Calculated properties

AM05 predicts that AgCuCl2 (space group R3m) (at 6 GPa) has a theoretical band gap E$_{g}$ of 0.61 eV.
PBE+D3 gives CaHgH$_{3}$F (space group Amm2) a theoretical band gap E$_{g}$ of 0.00 eV.
B3LYP gives Y$_{2}$GeMoS$_{8}$ (space group I-4m2) (-3% biaxial strain in the (001) plane) a theoretical band gap E$_{g}$ of 1.85 eV.
PBE0@PBE gives HfSnO$_{4}$ (space group Cmmm) (+1% uniaxial strain along [010]) a theoretical band gap E$_{g}$ of 4.89 eV.
HSE06 predicts that Ga3PAs2 (space group I-4m2) has a theoretical band gap E$_{g}$ of 2.04 eV.
LDA (VWN) predicts that MgCdO$_{2}$ (space group P4/mmm) has a theoretical band gap E$_{g}$ of 0.35 eV.
GGA-PBE predicts that RhPtCu$_{2}$ (space group P4/mmm) has a theoretical band gap E$_{g}$ of 0.00 eV.
Experimentally, GeO2 (P3221) has a band gap of 6.6 eV (hexagonal, quartz type). GLLB-SC predicts that α-quartz GeO2 (space group P3221) has a theoretical band gap E$_{g}$ of 6.28 eV.
GGA-PBE gives In$_{2}$GaAlN$_{4}$ (space group P3m1) a theoretical band gap E$_{g}$ of 0.43 eV.
HSE06@PBE predicts that Ba$_{4}$Hf$_{3}$ZrO$_{10}$S$_{2}$ (space group P4mm) (+2% biaxial strain in the (001) plane) has a theoretical band gap E$_{g}$ of 3.48 eV.
GGA-PBEsol predicts that RbLaCuO$_{3}$ (space group Imm2) (at 8 GPa) has a theoretical band gap E$_{g}$ of 0.00 eV.
LDA predicts that SnMgO$_{2}$ (space group P4mm) (at 3 GPa) has a theoretical band gap E$_{g}$ of 1.00 eV.
r²SCAN+rVV10 gives Mg$_{3}$ScAg$_{4}$ (space group Im-3m) a theoretical band gap E$_{g}$ of 0.00 eV.
r²SCAN predicts that Nb$_{3}$Ga$_{2}$ (space group P4/mbm) has a theoretical band gap E$_{g}$ of 0.00 eV.
Measurements on BaTiO3 (Pm-3m) find a band gap of 3.41 eV (thermal gap from high-temperature equilibrium conductivity (above 600 C), conductivity minimum vs PO2). GW (G0W0 from LDA) predicts that cubic perovskite barium titanate has a theoretical band gap E$_{g}$ of 3.12 eV.
HSE06 predicts that cubic cesium lead bromide has a theoretical band gap E$_{g}$ of 2.33 eV.